First-principles data

PdAu2In (space group #156), ε_[11-20] = -2.25%, uniaxial
functional: r²SCAN
DOS near EF (about ±0.2 eV): 0.348 states/eV per atom
mean Fermi speed: 7.704 10⁵ m/s
tension-positive uniaxial stress: 0.037 GPa

Cu3In (space group #225)
functional: AM05
DOS near EF (about ±0.2 eV): 0.263 states/eV per atom
mean Fermi speed: 12.51 10⁵ m/s